Calculated properties

According to rev-vdW-DF2, the reaction Ru(dmbd)(CO)2* → Ru(dmbd)(CO)* + CO* on Ru(10-15) (dmbd: 2,3-dimethylbutadiene) (remark: this method missed its lab check; a bond is so stretched that an adsorbate may be little more than its pieces; the path may not begin at the reactant's pose; no saddle, as the path falls straight to the products) has an E_max(proposed path) − E(adsorbed reactant) of 0.00 eV.
At the rev-vdW-DF2 level, dissociation of adsorbed cyclo[CH(O)CH2CH2CHCHCH2CH2CH] into cyclo[C(O)CH2CH2CHCHCH2CH2CH]* and H* on Pt(111) (remark: this method missed its lab check; the barrier may be far too high, as the top wasn't joined to the reactant; no saddle, as the path falls straight to the products) shows an E_max(proposed path) − E(adsorbed reactant) of 0.27 eV.
According to r²SCAN+rVV10//rev-vdW-DF2, the Br-loss step SiH2Br* → SiH2* + Br* on the ScSi(010) slab (Sc/Si-terminated, bulk cell edges c < a < b) (remark: the same calculation in rev-vdW-DF2 missed its lab check; a bond is so stretched that an adsorbate may be little more than its pieces; no saddle was found on the path) has an E_max(proposed path) − E(adsorbed reactant) of 0.00 eV.
At the optB88-vdW//rev-vdW-DF2 level, the reaction Hf(NH)Br4* → Hf(HBr)NBr3* on Hf/N-terminated HfN(100) (remark: the same calculation in rev-vdW-DF2 missed its lab check; no saddle was found on the path) shows an E_max(proposed path) − E(adsorbed reactant) of 2.28 eV.
According to rev-vdW-DF2, the reaction AlH3(N(CH3)3)* → AlH2(N(CH3)3)* + H* on Al-terminated Al3Ta(110) precovered with 17.9 Ta per nm² (1.4 nm² cell) (remark: this method missed its lab check on clean surfaces' barriers; a bond is so stretched that an adsorbate may be little more than its pieces; an adsorbed state may be short-lived; it may split as it lands; no saddle, as the path falls straight to the products) has an E_max(proposed path) − E(adsorbed reactant) of 0.10 eV.
At the rev-vdW-DF2 level, the reaction Co(acac)3* → Co(acac)2* + acac* on Co(0001) (acac: acetylacetonate) (remark: this method missed its lab check; close to its periodic image, so may depend on the cell's size; it probably has a faster way to split; no saddle, and the path may rise further) shows an E_max(proposed path) − E(adsorbed reactant) of 0.28 eV and a highest energy on the proposed pathway, relative to the vapor-phase reactant of -2.33 eV.
At the RPBE//rev-vdW-DF2 level, the surface reaction SiH3Cl* → SiH2Cl* + H* on the silicon-terminated (111) face of C54-phase TiSi2 at an initial N(CH3)2 coverage of 3.7 per nm² (1.36 nm² surface supercell) (remark: an adsorbed state may be short-lived; it may split as it lands; no saddle, as the path falls straight to the products; the reactant is unbound in this method, so this means little) shows an E_max(proposed path) − E(adsorbed reactant) of 0.81 eV.
According to rev-vdW-DF2, Al(CH3)ClI* → Al(CH3)Cl* + I* over the clean Al-terminated D023-ZrAl3(110) surface (remark: this method missed its lab check; no saddle, as the path falls straight to the products; the top lies below the separated reactants or products) has an E_max(proposed path) − E(adsorbed reactant) of -0.09 eV and a highest energy on the proposed pathway, relative to the vapor-phase reactant of -2.10 eV.
At the optB88-vdW//rev-vdW-DF2 level, the reaction HI* → H* + I* on Si-terminated CoSi2(111) (remark: the same calculation in rev-vdW-DF2 missed its lab check; probably too high; no saddle, as the path falls straight to the products) shows an E_max(proposed path) − E(adsorbed reactant) of 0.12 eV and a highest energy on the proposed pathway, relative to the vapor-phase reactant of -0.22 eV.
According to optB88-vdW//rev-vdW-DF2, the reaction AlH2(Me-amd)* → AlH(Me-amd)* + H* on Al/Cu-terminated θ-CuAl2(101) (Me-amd: N,N'-dimethylacetamidinate) (remark: the same calculation in rev-vdW-DF2 missed its lab check; no saddle, as the path falls straight to the products) has an E_max(proposed path) − E(adsorbed reactant) of 0.23 eV and a highest energy on the proposed pathway, relative to the vapor-phase reactant of -1.39 eV.
At the rev-vdW-DF2 level, the reaction MoOCl4* → MoOCl3* + Cl* on Si-terminated Mo3Si(110) precovered with 8.9 Si per nm² (1.35 nm² cell) (remark: this method missed its lab check on clean surfaces' barriers; an adsorbed state may be short-lived; it may split as it lands; no saddle, as the path falls straight to the products; the top lies below the separated reactants or products) shows an E_max(proposed path) − E(adsorbed reactant) of -0.06 eV.
According to rev-vdW-DF2, the elementary step ScBr3* → ScBr2* + Br* on Al3Sc(111) (Al/Sc termination, H precoverage 10.3 nm⁻²) (1.16 nm² surface supercell) (remark: this method missed its lab check on clean surfaces' barriers; the barrier may be too high, as the path starts above the reactants' lowest state; no saddle was found on the path) has an E_max(proposed path) − E(adsorbed reactant) of 1.02 eV, a highest energy on the proposed pathway, relative to the vapor-phase reactant of -1.56 eV and a peak energy shift ΔE_peak vs. the clean surface (proposed path, gas-referenced energies) of 0.86 eV.
At the RPBE//rev-vdW-DF2 level, Al(CH3)2Cl* → Al(CH3)Cl* + CH3* on Al-terminated RuAl(100) with 14.9 preadsorbed Al atoms/nm² (1.07 nm² surface supercell) (remark: the barrier may be too high, as the path starts above the reactants' lowest state; the layer is metastable; no saddle was found on the path) shows an E_max(proposed path) − E(adsorbed reactant) of 0.42 eV, a highest energy on the proposed pathway, relative to the vapor-phase reactant of -0.12 eV and a peak energy shift ΔE_peak vs. the clean surface (proposed path, gas-referenced energies) of -0.02 eV.
According to rev-vdW-DF2, MoF5* → MoF4* + F* on Mo-precovered, Si-terminated tetragonal MoSi2(112) (19.4 Mo/nm²) (1.24 nm² surface supercell) (remark: this method missed its lab check on clean surfaces' barriers; the surface itself rearranges; an adsorbed state may be short-lived; it may split as it lands; the barrier may be far too high, as the top wasn't joined to the reactant; no saddle, as the path falls straight to the products; further bonds break past the saddle) has an E_max(proposed path) − E(adsorbed reactant) of 0.49 eV.
According to optB88-vdW//rev-vdW-DF2, the reaction N2O* → N2* + O* on Mo(110) precovered with 1.8 CH2CHCHCH2 per nm² (1.12 nm² cell) (remark: the same calculation in rev-vdW-DF2 missed its lab check on clean surfaces' barriers; the layer rearranges into a higher form than its reference, and a lower one may exist; an adsorbed state may be short-lived; it may split as it lands; the layer has a lower arrangement that the search missed; no saddle, as the path falls straight to the products; the top lies below the separated reactants or products) has an E_max(proposed path) − E(adsorbed reactant) of -0.08 eV.
According to optB88-vdW//rev-vdW-DF2, the reaction SiH4* → SiH3* + H* on Si-terminated MnP-type RhSi(011) (axes b < a < c) precovered with 4.4 PF3 per nm² (1.58 nm² cell) (remark: the same calculation in rev-vdW-DF2 missed its lab check on clean surfaces' barriers; an adsorbed state may be short-lived; it may split as it lands; no saddle was found on the path) has an E_max(proposed path) − E(adsorbed reactant) of 0.09 eV.
According to rev-vdW-DF2, the reaction Al(iPr-amd)(C2H5)* → Al(iPr-amd)* + C2H5* on Al-terminated Ni2Al3(10-11) (iPr-amd: N,N'-diisopropylacetamidinate) (remark: this method missed its lab check; the barrier may be far too high, as the top wasn't joined to the reactant; no saddle, as the path falls straight to the products) has an E_max(proposed path) − E(adsorbed reactant) of 0.97 eV.
According to rev-vdW-DF2, the reaction WF6* → WF5* + F* on Si-terminated tetragonal WSi2(112) precovered with 4.8 I per nm² (1.24 nm² cell) (remark: this method missed its lab check on clean surfaces' barriers; the surface itself rearranges; the layer rearranges into a higher form than its reference, and a lower one may exist; the barrier may be far too high, as the top wasn't joined to the reactant; no saddle, as the path falls straight to the products) has an E_max(proposed path) − E(adsorbed reactant) of 0.79 eV and a highest energy on the proposed pathway, relative to the vapor-phase reactant of 0.57 eV.
According to optB88-vdW//rev-vdW-DF2, the splitting of surface-bound Al(CH3)2Cl into surface-bound Al(CH3)2 and Cl on the Al/Ir-terminated (110) face of IrAl already carrying 2.9 PF3 adsorbates per square nanometer (1.02 nm² surface supercell) (remark: the same calculation in rev-vdW-DF2 missed its lab check on clean surfaces' barriers; a bond is so stretched that an adsorbate may be little more than its pieces; it may split as it lands; no saddle was found on the path) has an E_max(proposed path) − E(adsorbed reactant) of 0.38 eV.